Simulation summary

hcp silver, (0001)-plane biaxial strain: -3%, cell clamped out of plane | EAM (force field) | energy relative to the unstrained structure 26.83 meV per atom | average in-plane normal stress (+ tensile, − compressive) -9.050 GPa
Zn$_{4}$Cd$_{3}$MgO$_{8}$ in No. 156, (0001) biaxial strain, ε = +2% | MACE-MPA-0 (machine-learned potential) | energy relative to the unstrained structure 5.107 meV per atom | average in-plane normal stress (+ tensile, − compressive) 2.849 GPa